Calculated properties

trigonal BaBPO₅ [P3₁21], neutral vacant B site, at the B-rich extreme
functional: r2SCAN
formation energy: 9.19 eV

LaMn2Si2B [P4/mmm], (100) surface, ending in MnSi2 over LaMnB
functional: r2SCAN
work function: 4.98 eV

Ba3ZnRu2O9 [P63/mmc], (10-10) surface, ending in half a plane of Ba2Zn2 over O
functional: r2SCAN
surface energy: 0.90 J/m²

monoclinic BiCmCl₆ [C2]
functional: r²SCAN+rVV10
nearest neighbours (Bi–Cl): 2.72 Å
nearest neighbours (Cm–Cl): 2.72 Å

Ag2CdSiSe4 [I-42m], Cd vacancy, in the growth that favours it most
functional: r²SCAN+rVV10 with HSE06 band edges
remark: further charges may be stable
formation energy with Fermi level in mid gap: 0.64 eV

RbK2TbV2O8 [P-3m1], (01-12) surface, ending in O over KO
functional: r2SCAN
surface energy: 0.53 J/m²

orthorhombic YAu [Cmcm], (0 0 1) surface plane, YAu termination above YAu
functional: r2SCAN
work function: 3.41 eV

monoclinic EuAl₃(BO₃)₄ [C2], (0 0 1) surface plane, O termination above O and B, from the bulk band edges
functional: HSE06
electron affinity: 5.13 eV